Relaxed structures from a DFT study of Ce on Al's site in GaAl7N8 (Cm)

They can include metastable forms and reference structures, such as a clean host or a free molecule. Learned potentials proposed many of the starting structures, and made any amorphous part.

A periodic cell (Al27CeGa4N32, charge -1, net moment 2 μB), relaxed in HSE06 with forces of up to 0.14 eV/Å left:
64
Lattice="-5.0094 -6.2314 -5.3961 5.0094 -6.2314 5.3961 -5.0098 -6.2314 5.3975" pbc="T T T"
Al -5.001 -7.778 -2.706
N -4.365 -9.353 -1.885
Al -2.488 -9.365 -1.827
Al -2.532 -6.251 -1.829
N -4.467 -6.237 -1.755
Al -2.472 -3.1 -1.726
N -6.831 -9.027 -0.196
Ga -4.95 -9.296 -0.039
N -1.985 -9.327 -0.03
Al -0.095 -9.318 -0.022
N -1.971 -6.254 0.011
Ga -0.028 -6.241 -0.012
Al -0.007 -3.128 0.005
N -1.905 -3.094 0.056
Ce -7.483 -10.908 0.916
N -4.439 -10.94 0.917
Al -2.465 -10.9 0.912
N 0.216 -10.861 0.925
Al -2.518 -7.795 0.89
N 0.618 -7.835 0.901
N -4.385 -7.736 0.949
Al -2.497 -4.678 0.892
N 0.599 -4.657 0.91
N 0.586 -1.611 0.908
N -1.883 -13.968 2.648
N -1.875 -7.843 2.638
N -6.859 -14.068 2.731
Al -4.988 -14.033 2.708
Al -0.09 -10.92 2.743
Al -4.998 -7.793 2.712
Al 0.017 -7.817 2.68
N -1.898 -4.672 2.696
Al 0.002 -4.68 2.687
Al -4.915 -10.906 2.775
N -1.979 -10.895 2.754
N -6.741 -10.884 3.044
Al -2.486 -15.514 3.52
Al -2.454 -6.295 3.523
N 0.631 -6.244 3.534
N -4.395 -15.592 3.61
N -4.347 -12.504 3.583
Al -2.474 -12.472 3.631
N 0.625 -9.366 3.571
N -4.38 -9.312 3.626
Al -2.502 -9.322 3.633
N -4.367 -6.234 3.574
Al 2.506 -6.236 3.556
N -1.736 -6.5 5.195
Al 0.091 -6.293 5.346
Al -0.009 -12.454 5.431
N -1.904 -12.394 5.429
N -1.961 -9.353 5.431
Ga -0.022 -9.348 5.417
Ga 4.942 -6.269 5.393
N 2.989 -6.248 5.357
Al -2.494 -13.947 6.281
Al -2.515 -10.884 6.316
N 0.624 -10.931 6.331
Al -2.51 -7.759 6.335
N 0.643 -7.787 6.334
Al 2.508 -7.782 6.301
N -1.89 -14.031 8.091
N -1.875 -10.92 8.097
Al 0.025 -10.909 8.108

A periodic cell (Al27CeGa4N32, charge -3, net moment 2 μB), relaxed in HSE06 with forces of up to 0.32 eV/Å left:
64
Lattice="-5.0094 -6.2314 -5.3961 5.0094 -6.2314 5.3961 -5.0098 -6.2314 5.3975" pbc="T T T"
Al -4.953 -7.792 -2.705
N -4.232 -9.3 -1.926
Al -2.384 -9.338 -1.823
N -4.408 -6.226 -1.799
Al -2.504 -6.238 -1.735
Al -2.471 -3.098 -1.726
Ga -5.042 -9.419 -0.02
N -1.831 -9.331 -0.039
Al -4.983 -6.275 0.003
N -1.968 -6.25 0.046
Ga -0.049 -6.18 0.027
Al 0.002 -3.098 0.023
N -1.897 -3.081 0.071
Ce -7.229 -10.785 0.838
Al -2.36 -10.899 0.919
N 0.34 -10.882 0.936
Al -2.445 -7.841 0.893
N -4.299 -7.735 0.907
Al -2.505 -4.681 0.892
N 0.587 -4.608 0.95
N 0.631 -1.567 0.898
N -4.236 -11.071 1.037
N 0.469 -7.658 1.049
Al -5.019 -13.98 2.646
Al -5.012 -7.86 2.622
N -6.898 -13.954 2.667
N -1.848 -14.007 2.669
Al -0.025 -10.896 2.721
N -1.912 -7.864 2.687
N -1.929 -4.685 2.68
Al -4.905 -10.906 2.78
N -1.903 -10.922 2.788
Al -0.038 -7.762 2.773
Al -0.011 -4.618 2.792
N -6.755 -10.909 3.099
N -4.572 -15.598 3.369
Al -2.627 -15.546 3.468
N -4.397 -6.266 3.513
Al -2.498 -6.299 3.532
N -4.347 -12.512 3.622
Al -2.471 -12.513 3.644
Al -2.496 -9.361 3.634
N -4.371 -9.323 3.648
N 0.631 -9.338 3.585
N 0.638 -6.206 3.59
Al 2.506 -6.236 3.586
N -2.9 -15.244 5.179
N -1.766 -6.568 5.198
Al -4.791 -15.494 5.349
N -1.88 -12.449 5.438
N -1.942 -9.422 5.432
Ga -0.001 -9.354 5.42
N 3.073 -6.256 5.357
Al 0.084 -6.233 5.367
Al -2.631 -13.93 6.329
N 0.624 -10.961 6.267
Al -2.534 -10.93 6.323
Al -2.491 -7.846 6.275
N 0.657 -7.773 6.294
Al 2.525 -7.755 6.307
Al -0.021 -10.959 8.026
N -1.913 -14.027 8.104
N -1.897 -10.951 8.078
Ga 0 -12.457 10.753

A periodic cell (Al27CeGa4N32, charge -2, net moment 1 μB), relaxed in HSE06 with forces of up to 0.11 eV/Å left:
64
Lattice="-5.0094 -6.2314 -5.3961 5.0094 -6.2314 5.3961 -5.0098 -6.2314 5.3975" pbc="T T T"
Al -4.952 -7.792 -2.703
N -4.257 -9.32 -1.908
Al -2.392 -9.337 -1.823
N -4.405 -6.224 -1.796
Al -2.5 -6.223 -1.732
Al -2.464 -3.089 -1.708
Ga -5.017 -9.402 -0.035
N -1.846 -9.332 -0.04
Al -4.983 -6.277 0.007
Ga -0.058 -6.183 0.026
Al 0.009 -3.093 0.018
N -1.98 -6.24 0.051
N -1.888 -3.085 0.077
Al -2.382 -10.899 0.91
N 0.344 -10.88 0.939
Ce -7.282 -10.843 0.853
N -4.326 -7.763 0.917
Al -2.454 -7.842 0.891
Al -2.499 -4.673 0.915
N 0.599 -4.608 0.931
N 0.642 -1.565 0.899
N -4.27 -11.068 1.025
N 0.462 -7.661 1.045
Al -5.027 -13.988 2.651
N -1.846 -14.003 2.672
N -6.908 -13.945 2.663
Al -0.043 -10.901 2.726
N -1.917 -7.858 2.684
Al -4.992 -7.826 2.655
N -1.909 -4.667 2.715
Al 0.013 -4.633 2.744
Al -4.88 -10.93 2.798
N -1.921 -10.92 2.773
Al -0.043 -7.768 2.769
N -6.74 -10.887 3.07
N -4.574 -15.595 3.386
Al -2.641 -15.522 3.474
Al -2.484 -6.295 3.525
N -4.384 -6.248 3.532
N -4.349 -12.523 3.626
Al -2.468 -12.511 3.64
Al -2.498 -9.359 3.625
N -4.376 -9.322 3.637
N 0.639 -9.343 3.577
N 0.638 -6.209 3.586
Al 2.511 -6.241 3.569
N -2.888 -15.251 5.199
N -1.736 -6.543 5.193
Al -4.808 -15.489 5.349
N -1.877 -12.44 5.429
N -1.934 -9.412 5.418
Ga 0.008 -9.371 5.417
Al 0.122 -6.277 5.375
N 3.054 -6.258 5.35
Al -2.65 -13.902 6.315
N 0.631 -10.97 6.283
Al -2.522 -10.922 6.31
Al -2.478 -7.843 6.266
N 0.664 -7.795 6.304
Al 2.533 -7.763 6.313
Al -0.027 -10.951 8.035
N -1.899 -14.043 8.08
N -1.903 -10.946 8.072
Ga -0.022 -12.46 10.764

A periodic cell (Al27CeGa4N32, charge +1), relaxed in DD-RSH-CAM with forces of up to 0.12 eV/Å left:
64
Lattice="-5.0094 -6.2314 -5.3961 5.0094 -6.2314 5.3961 -5.0098 -6.2314 5.3975" pbc="T T T"
Al -4.994 -7.772 -2.71
N -4.37 -9.338 -1.878
Al -2.489 -9.347 -1.835
N -4.412 -6.216 -1.798
Al -2.507 -6.262 -1.707
N -6.884 -9.132 -0.131
Ga -4.938 -9.284 -0.047
N -1.971 -9.337 -0.026
Al -0.083 -9.313 -0.026
Ga 0.001 -6.234 0.014
Al 0.011 -3.111 0.019
N -1.944 -6.247 0.06
N -1.889 -3.096 0.062
Ce -7.451 -10.912 0.907
N -4.506 -10.941 0.919
Al -2.529 -10.9 0.896
N 0.385 -10.866 0.918
Al -2.509 -7.801 0.913
N 0.625 -7.841 0.909
N -4.386 -7.737 0.931
Al -2.488 -4.669 0.928
N 0.615 -4.642 0.922
N 0.63 -1.567 0.911
N -6.908 -13.992 2.691
Al -5.004 -14.012 2.699
N -1.878 -13.979 2.668
N -1.967 -10.901 2.705
Al -0.086 -10.901 2.738
Al -5.004 -7.793 2.701
N -1.88 -7.841 2.666
Al 0.016 -7.811 2.684
N -1.897 -4.669 2.735
Al 0.008 -4.672 2.696
Al -4.928 -10.907 2.786
N -6.812 -10.909 2.967
Al -2.51 -15.516 3.516
Al -2.477 -6.295 3.517
N -4.417 -15.575 3.6
N -4.365 -12.489 3.583
Al -2.486 -12.466 3.608
N 0.633 -9.363 3.558
N -4.398 -9.322 3.621
Al -2.512 -9.345 3.604
N -4.379 -6.234 3.562
N 0.613 -6.242 3.553
Al 2.497 -6.229 3.559
Al 2.529 -9.315 3.69
N -1.805 -6.458 5.263
Al 0.083 -6.305 5.349
N -1.889 -12.419 5.397
Al 0.011 -12.446 5.411
N -1.939 -9.394 5.391
Ga 0.006 -9.366 5.406
Ga 4.927 -6.264 5.364
N 2.989 -6.234 5.37
Al -2.497 -13.933 6.29
Al -2.502 -10.909 6.305
N 0.636 -10.937 6.328
Al -2.489 -7.873 6.286
N 0.631 -7.785 6.328
Al 2.505 -7.782 6.31
N -1.897 -14.037 8.09
N -1.884 -10.908 8.091
Al 0.015 -10.907 8.096

A periodic cell (Al27CeGa4N32, net moment 1 μB), relaxed in DD-RSH-CAM with forces of up to 0.11 eV/Å left:
64
Lattice="-5.0094 -6.2314 -5.3961 5.0094 -6.2314 5.3961 -5.0098 -6.2314 5.3975" pbc="T T T"
Al -4.993 -7.77 -2.71
N -4.367 -9.34 -1.887
Al -2.495 -9.341 -1.843
N -4.414 -6.215 -1.795
Al -2.496 -6.243 -1.711
Al -2.464 -3.1 -1.707
N -6.851 -9.072 -0.168
Ga -4.95 -9.291 -0.044
N -1.991 -9.32 -0.042
Al -0.104 -9.314 -0.024
Ga -0.003 -6.237 0.01
Al 0.012 -3.106 0.017
N -1.946 -6.254 0.07
N -1.887 -3.088 0.073
Ce -7.496 -10.921 0.904
N -4.469 -10.943 0.919
Al -2.496 -10.898 0.898
N 0.233 -10.862 0.923
Al -2.519 -7.802 0.911
N 0.628 -7.843 0.907
N -4.386 -7.733 0.937
Al -2.483 -4.669 0.925
N 0.612 -4.641 0.919
N 0.636 -1.562 0.91
N -6.905 -13.992 2.689
Al -5.002 -14.013 2.699
N -1.875 -13.97 2.657
N -1.989 -10.902 2.732
Al -0.109 -10.9 2.738
N -1.877 -7.852 2.651
Al -5.001 -7.789 2.703
Al 0.018 -7.815 2.683
N -1.897 -4.67 2.728
Al 0.004 -4.672 2.694
Al -4.933 -10.906 2.784
N -6.774 -10.909 3.04
Al -2.499 -15.51 3.529
Al -2.46 -6.305 3.528
N 0.62 -6.24 3.539
N -4.418 -15.575 3.601
N -4.359 -12.497 3.587
Al -2.486 -12.472 3.619
N 0.636 -9.365 3.56
N -4.391 -9.311 3.625
Al -2.512 -9.339 3.613
N -4.372 -6.231 3.566
Al 2.496 -6.232 3.553
N -1.758 -6.525 5.221
Al 0.084 -6.305 5.346
N -1.889 -12.409 5.408
Al 0.009 -12.449 5.412
N -1.94 -9.406 5.399
Ga 0.004 -9.362 5.406
Ga 4.914 -6.257 5.368
N 2.974 -6.247 5.357
Al -2.484 -13.946 6.278
Al -2.505 -10.91 6.309
N 0.639 -10.936 6.326
Al -2.474 -7.862 6.271
N 0.637 -7.791 6.333
Al 2.502 -7.779 6.31
N -1.894 -14.035 8.09
N -1.878 -10.907 8.092
Al 0.024 -10.906 8.098

A periodic cell (Al27CeGa4N32, charge -1, net moment 2 μB), relaxed in DD-RSH-CAM with forces of up to 0.10 eV/Å left:
64
Lattice="-5.0094 -6.2314 -5.3961 5.0094 -6.2314 5.3961 -5.0098 -6.2314 5.3975" pbc="T T T"
Al -5.003 -7.775 -2.711
N -4.358 -9.35 -1.89
Al -2.481 -9.369 -1.825
Al -2.535 -6.261 -1.841
N -4.476 -6.234 -1.752
Al -2.475 -3.104 -1.716
N -6.823 -9.013 -0.202
Ga -4.941 -9.28 -0.048
N -1.988 -9.331 -0.025
Al -0.097 -9.323 -0.02
N -1.971 -6.256 0.008
Ga -0.028 -6.243 -0.012
Al -0.007 -3.129 0.005
N -1.906 -3.096 0.061
Ce -7.46 -10.923 0.912
N -4.455 -10.935 0.916
Al -2.478 -10.901 0.912
N 0.228 -10.861 0.927
Al -2.518 -7.792 0.891
N 0.621 -7.841 0.902
Al -2.497 -4.682 0.895
N 0.599 -4.657 0.909
N 0.575 -1.613 0.904
N -4.383 -7.733 0.951
N -1.884 -13.968 2.645
N -1.877 -7.843 2.638
N -6.844 -14.08 2.741
Al -4.98 -14.037 2.711
Al -0.097 -10.919 2.741
Al -5 -7.796 2.71
Al 0.015 -7.817 2.679
N -1.893 -4.671 2.7
Al 0.006 -4.677 2.685
Al -4.916 -10.908 2.782
N -1.985 -10.893 2.751
N -6.742 -10.884 3.047
Al -2.483 -15.511 3.522
Al -2.456 -6.295 3.524
N 0.632 -6.244 3.532
N -4.388 -15.599 3.615
N -4.345 -12.503 3.582
Al -2.473 -12.473 3.628
N 0.623 -9.366 3.566
N -4.381 -9.313 3.624
Al -2.505 -9.32 3.636
N -4.371 -6.24 3.573
Al 2.505 -6.239 3.556
N -1.732 -6.506 5.189
Al 0.091 -6.299 5.345
N -1.904 -12.384 5.428
Al -0.008 -12.449 5.435
N -1.963 -9.348 5.433
Ga -0.023 -9.345 5.418
Ga 4.938 -6.267 5.394
N 2.984 -6.246 5.357
Al -2.49 -13.935 6.272
Al -2.515 -10.877 6.316
N 0.625 -10.928 6.333
N 0.645 -7.786 6.336
Al 2.508 -7.78 6.301
Al -2.519 -7.747 6.35
N -1.895 -14.037 8.088
N -1.875 -10.924 8.098
Al 0.026 -10.914 8.108

A periodic cell (Al27CeGa4N32, charge -2, net moment 1 μB), relaxed in DD-RSH-CAM with forces of up to 0.32 eV/Å left:
64
Lattice="-5.0094 -6.2314 -5.3961 5.0094 -6.2314 5.3961 -5.0098 -6.2314 5.3975" pbc="T T T"
Al -4.947 -7.791 -2.709
N -4.249 -9.32 -1.923
Al -2.387 -9.339 -1.825
N -4.407 -6.224 -1.797
Al -2.5 -6.227 -1.729
Al -2.462 -3.097 -1.704
Ga -4.988 -9.398 -0.052
N -1.847 -9.328 -0.041
Al -4.983 -6.274 0.009
Ga -0.059 -6.183 0.025
Al 0.009 -3.094 0.017
N -1.983 -6.242 0.053
N -1.89 -3.085 0.082
Al -2.384 -10.898 0.907
N 0.321 -10.876 0.935
Ce -7.296 -10.841 0.888
N -4.329 -7.762 0.919
Al -2.455 -7.84 0.892
Al -2.501 -4.678 0.919
N 0.6 -4.607 0.926
N 0.641 -1.565 0.893
N -4.279 -11.059 1.024
N 0.459 -7.655 1.05
Al -5.024 -13.99 2.65
N -1.842 -14.002 2.671
N -6.903 -13.946 2.662
Al -0.047 -10.9 2.723
N -1.916 -7.861 2.684
Al -4.99 -7.823 2.657
N -1.91 -4.67 2.719
Al 0.016 -4.632 2.737
Al -4.876 -10.935 2.804
N -1.924 -10.919 2.773
Al -0.042 -7.769 2.767
N -6.729 -10.894 3.089
N -4.574 -15.597 3.378
Al -2.639 -15.518 3.478
Al -2.481 -6.301 3.526
N -4.382 -6.246 3.532
N -4.344 -12.527 3.626
Al -2.468 -12.512 3.641
Al -2.498 -9.359 3.627
N -4.375 -9.323 3.635
N 0.64 -9.345 3.576
N 0.636 -6.209 3.587
Al 2.508 -6.244 3.567
N -2.901 -15.25 5.199
N -1.737 -6.532 5.198
Al -4.798 -15.486 5.35
N 3.05 -6.26 5.349
N -1.879 -12.441 5.43
N -1.936 -9.406 5.419
Ga 0.009 -9.37 5.417
Al 0.124 -6.277 5.375
Al -2.658 -13.903 6.311
N 0.63 -10.97 6.283
Al -2.52 -10.919 6.308
Al -2.478 -7.838 6.265
N 0.664 -7.793 6.304
Al 2.531 -7.763 6.314
Al -0.025 -10.951 8.033
N -1.899 -14.05 8.079
N -1.901 -10.951 8.07
Ga -0.026 -12.46 10.763

A periodic cell (Al27CeGa4N32, charge -3, net moment 2 μB), relaxed in DD-RSH-CAM with forces of up to 0.15 eV/Å left:
64
Lattice="-5.0094 -6.2314 -5.3961 5.0094 -6.2314 5.3961 -5.0098 -6.2314 5.3975" pbc="T T T"
Al -4.95 -7.79 -2.708
N -4.228 -9.3 -1.934
Al -2.381 -9.337 -1.827
N -4.407 -6.224 -1.8
Al -2.502 -6.237 -1.727
Al -2.472 -3.102 -1.716
Ga -5.006 -9.405 -0.026
N -1.841 -9.329 -0.04
Al -4.981 -6.272 0.004
Ga -0.048 -6.18 0.028
Al 0.004 -3.097 0.023
N -1.968 -6.248 0.051
N -1.896 -3.081 0.078
Ce -7.208 -10.803 0.849
Al -2.362 -10.902 0.917
N 0.33 -10.876 0.934
Al -2.443 -7.838 0.894
N -4.296 -7.729 0.912
Al -2.506 -4.683 0.9
N 0.587 -4.607 0.949
N 0.633 -1.566 0.896
N -4.241 -11.071 1.036
N 0.468 -7.657 1.052
Al -5.02 -13.98 2.645
Al -5.014 -7.858 2.624
N -1.847 -14.004 2.667
N -6.897 -13.949 2.663
Al -0.028 -10.895 2.717
N -1.911 -7.867 2.686
N -1.933 -4.684 2.692
Al -4.907 -10.91 2.783
N -1.905 -10.922 2.786
Al -0.039 -7.763 2.771
Al -0.011 -4.618 2.79
N -6.752 -10.91 3.116
N -4.576 -15.599 3.363
Al -2.633 -15.536 3.47
N -4.398 -6.264 3.514
Al -2.5 -6.308 3.533
N -4.347 -12.513 3.622
Al -2.472 -12.512 3.643
Al -2.497 -9.363 3.633
N -4.372 -9.324 3.646
N 0.631 -9.339 3.583
N 0.638 -6.207 3.59
Al 2.505 -6.239 3.583
N -2.913 -15.237 5.177
N -1.76 -6.583 5.19
Al -4.791 -15.493 5.349
N -1.88 -12.446 5.436
N -1.942 -9.424 5.43
Ga 0.001 -9.355 5.42
N 3.069 -6.258 5.354
Al 0.085 -6.24 5.368
Al -2.638 -13.925 6.321
N 0.625 -10.961 6.27
Al -2.534 -10.928 6.322
Al -2.491 -7.851 6.271
N 0.658 -7.773 6.296
Al 2.525 -7.755 6.307
Al -0.023 -10.96 8.026
N -1.917 -14.036 8.099
N -1.899 -10.954 8.075
Ga -0.003 -12.454 10.755

A periodic cell (Al27CeGa4N32, charge -2, net moment 3 μB), relaxed in DD-RSH-CAM with forces of up to 0.13 eV/Å left:
64
Lattice="-5.0094 -6.2314 -5.3961 5.0094 -6.2314 5.3961 -5.0098 -6.2314 5.3975" pbc="T T T"
Al -5.004 -7.775 -2.701
N -4.357 -9.314 -1.869
Al -2.495 -9.339 -1.818
N -4.425 -6.224 -1.79
Al -2.517 -6.26 -1.701
Al -2.473 -3.112 -1.724
N -6.976 -8.901 -0.278
Ga -5.062 -9.377 -0.003
N -1.947 -9.338 -0.032
Al -0.049 -9.32 -0.027
Ga -0.026 -6.221 0.02
Al -0.002 -3.108 0.031
N -1.962 -6.272 0.082
N -1.901 -3.082 0.068
Ce -7.249 -10.863 0.88
Al -2.444 -10.927 0.918
N 0.335 -10.852 0.903
Al -2.528 -7.831 0.906
N 0.588 -7.815 0.922
N -4.385 -7.748 0.905
Al -2.5 -4.675 0.908
N 0.624 -1.576 0.92
N -4.31 -11.06 1.002
N 0.578 -4.636 0.962
N -1.881 -13.946 2.608
N -1.887 -7.858 2.649
N -6.906 -13.993 2.696
Al -5.007 -13.99 2.684
Al -0.036 -10.896 2.707
Al -5.028 -7.857 2.654
Al 0.005 -7.808 2.692
N -1.939 -4.667 2.707
Al -4.943 -10.885 2.776
N -1.914 -10.9 2.752
Al -0.035 -4.656 2.78
N -6.777 -10.941 3.13
Al -2.546 -15.483 3.476
N -4.393 -6.263 3.52
Al -2.488 -6.309 3.534
N 0.636 -6.25 3.538
N -4.454 -15.574 3.556
N -4.356 -12.493 3.61
Al -2.479 -12.47 3.622
N 0.631 -9.353 3.57
Al -2.494 -9.348 3.626
Al 2.507 -6.233 3.561
N -4.368 -9.318 3.657
N -1.782 -6.605 5.197
Al 0.051 -6.259 5.333
N 3.051 -6.247 5.335
Al -0.007 -12.467 5.41
N -1.902 -12.366 5.425
N -1.949 -9.413 5.421
Ga -0.009 -9.354 5.408
Al -2.534 -13.906 6.276
Al -2.536 -10.895 6.331
N 0.626 -10.94 6.31
Al -2.499 -7.864 6.285
N 0.631 -7.784 6.314
Al 2.498 -7.75 6.275
N -1.919 -14.032 8.085
N -1.89 -10.904 8.098
Al 0.009 -10.921 8.082
Ga -0.017 -12.472 10.757
